r²SCAN predicts that TiNb3 (space group P4/mmm) (remark: without LO-TO splitting) has a maximum zone-center phonon frequency (no LO-TO splitting) of 226 cm⁻¹.

GGA-PBEsol predicts that cubic FrCdCl3 (space group Pm-3m) (sheared by +0.75% between the [110] and [001] axes) (remark: without LO-TO splitting) has a maximum zone-center phonon frequency (no LO-TO splitting) of 228 cm⁻¹.

r²SCAN+rVV10 gives MoTlOCl4 (space group C2) (-0.75% biaxial strain in the (100) plane) (remark: without LO-TO splitting) a maximum zone-center phonon frequency (no LO-TO splitting) of 875 cm⁻¹.

LDA predicts that rhombohedral CoI3 (space group R-3) (remark: without LO-TO splitting) has a maximum zone-center phonon frequency (no LO-TO splitting) of 258 cm⁻¹.